Calculated properties

With HSE06 ΔSCF on r²SCAN+rVV10 geometries, we obtain for a surface Ge atom (bonded to 4 Ge; 2.9 Å below the surface's top heavy atom; one of 8 alike) of Ge(100)-(2×1):H,OH with one of each on every dimer and all OH along the same edge of the row (remark: a 3p hole stands in for the 3d one) a Ge 3d5/2 CEBE (vs. vacuum, calibrated to one measured line) of 33.89 eV and a germanium 3d5/2 core-electron binding energy shift (ΔCEBE) from the same level in the substrate of -0.06 eV.

Calculations on a surface Ge atom (bonded to H, Si and Ge, and to O of the adsorbate; level with the adsorbate-free surface's top heavy atom) beside reacted O3 (split into O (on Si) and O2 (on Ge and Si)) on Si₀.₅Ge₀.₅(100)(2×1) surface with one hydrogen atom bonded to each end of every dimer (coverage 0.82 per nm²) with HSE06 ΔSCF on r²SCAN+rVV10 geometries (remark: one random arrangement of the alloy; a 3p hole stands in for the 3d one; other products may be lower) yield a Ge 3d5/2 core-electron binding energy (CEBE) from the adsorbate-free substrate's vacuum level on a scale anchored to one measured line of 34.55 eV and a germanium 3d5/2 core-electron binding energy shift (ΔCEBE) from the same level in the substrate of 0.87 eV.